Al3Cu2Ni (110) surface [#123], 10.4 Å thick layer by PBEsol (remark: doubtful) => density of states within about 0.2 eV of the Fermi energy 0.289 states/eV per atom
HfSc2Mg [#166] by r2SCAN+SOC => density of states within about 0.2 eV of the Fermi energy 1.178 states/eV per atom, mean Fermi velocity ⟨v_F⟩ 1.923 10⁵ m/s